Relaxed structures from a DFT study of AlH3Cl adsorbed on Al/Ru-terminated RuAl(110)

They can include metastable forms and reference structures, such as a clean host or a free molecule. Learned potentials proposed many of the starting structures, and made any amorphous part.

A slab (Al33ClH3Ru32), relaxed in rev-vdW-DF2 with the first 32 atoms held:
69
Lattice="10.3674 0 0 -3.4558 9.7744 0 0 0 22.5" pbc="T T F"
Ru 0.864 1.222 6
Al 3.456 1.222 6
Ru 6.048 1.222 6
Al 8.639 1.222 6
Al 0 3.665 6
Ru 2.592 3.665 6
Al 5.184 3.665 6
Ru 7.776 3.665 6
Ru -0.864 6.109 6
Al 1.728 6.109 6
Ru 4.32 6.109 6
Al 6.912 6.109 6
Al -1.728 8.553 6
Ru 0.864 8.553 6
Al 3.456 8.553 6
Ru 6.048 8.553 6
Al 0 0 8.116
Ru 2.592 0 8.116
Al 5.184 0 8.116
Ru 7.776 0 8.116
Ru -0.864 2.444 8.116
Al 1.728 2.444 8.116
Ru 4.32 2.444 8.116
Al 6.912 2.444 8.116
Al -1.728 4.887 8.116
Ru 0.864 4.887 8.116
Al 3.456 4.887 8.116
Ru 6.048 4.887 8.116
Ru -2.592 7.331 8.116
Al 0 7.331 8.116
Ru 2.592 7.331 8.116
Al 5.184 7.331 8.116
Ru 0.867 1.216 10.213
Al 3.455 1.222 10.233
Ru 6.041 1.228 10.208
Al 8.641 1.218 10.208
Al 0.009 3.659 10.201
Ru 2.599 3.664 10.213
Al 5.186 3.671 10.234
Ru 7.763 3.663 10.202
Ru -0.866 6.122 10.201
Al 1.732 6.109 10.208
Ru 4.331 6.094 10.215
Al 6.912 6.109 10.249
Al -1.732 8.548 10.234
Ru 6.065 8.547 10.215
Ru 0.856 8.557 10.208
Al 3.444 8.561 10.206
Al -1.658 4.838 12.203
Al 5.042 7.431 12.222
Al 5.161 0.016 12.35
Ru 7.744 0.057 12.297
Ru -0.824 2.416 12.29
Al 1.766 2.416 12.349
Ru 4.338 2.456 12.308
Al 6.932 2.47 12.348
Ru 0.904 4.859 12.29
Al -0.018 7.303 12.348
Ru 2.528 7.342 12.297
Ru -0.87 9.753 12.308
Al 3.474 4.909 12.36
Al 6.896 9.75 12.36
Ru 6.051 4.867 12.517
Ru -2.572 7.335 12.517
H 6.287 6.551 13.172
H 5.877 4.529 14.153
H -2.311 7.615 14.152
Al 7.455 5.726 14.393
Cl 7.812 5.474 16.442

A slab (Al33ClH3Ru32), relaxed in rev-vdW-DF2 with the first 32 atoms held:
69
Lattice="10.3674 0 0 -3.4558 9.7744 0 0 0 22.5" pbc="T T F"
Ru 0.864 1.222 6
Al 3.456 1.222 6
Ru 6.048 1.222 6
Al 8.639 1.222 6
Al 0 3.665 6
Ru 2.592 3.665 6
Al 5.184 3.665 6
Ru 7.776 3.665 6
Ru -0.864 6.109 6
Al 1.728 6.109 6
Ru 4.32 6.109 6
Al 6.912 6.109 6
Al -1.728 8.553 6
Ru 0.864 8.553 6
Al 3.456 8.553 6
Ru 6.048 8.553 6
Al 0 0 8.116
Ru 2.592 0 8.116
Al 5.184 0 8.116
Ru 7.776 0 8.116
Ru -0.864 2.444 8.116
Al 1.728 2.444 8.116
Ru 4.32 2.444 8.116
Al 6.912 2.444 8.116
Al -1.728 4.887 8.116
Ru 0.864 4.887 8.116
Al 3.456 4.887 8.116
Ru 6.048 4.887 8.116
Ru -2.592 7.331 8.116
Al 0 7.331 8.116
Ru 2.592 7.331 8.116
Al 5.184 7.331 8.116
Ru 0.865 1.219 10.208
Al 3.447 1.219 10.197
Ru 6.048 1.229 10.235
Al 8.639 1.222 10.189
Al -0.005 3.665 10.211
Ru 2.588 3.669 10.223
Al 5.179 3.669 10.229
Ru 7.769 3.663 10.235
Ru -0.865 6.112 10.218
Al 1.722 6.113 10.204
Ru 4.315 6.111 10.223
Al 6.912 6.119 10.197
Al -1.728 8.552 10.218
Ru 0.86 8.553 10.218
Al 3.455 8.558 10.211
Ru 6.05 8.553 10.208
Al 5.226 0.014 12.348
Ru -0.834 2.378 12.28
Al 8.641 4.843 12.348
Ru 0.858 4.901 12.291
Al 3.461 4.883 12.347
Ru -2.581 7.305 12.292
Ru 2.577 7.332 12.291
Al -3.392 9.729 12.341
Ru -0.836 9.773 12.292
Ru 4.392 9.768 12.28
Al 1.711 2.449 12.357
Ru 4.254 2.419 12.367
Al 6.934 2.428 12.364
Ru 6.049 4.957 12.367
Al -0.008 7.337 12.364
Al 5.173 7.345 12.357
H 4.349 1.903 13.955
H 6.563 5.042 13.956
H 7.007 2.376 14.151
Al 5.527 3.422 14.302
Cl 5.152 3.687 16.364
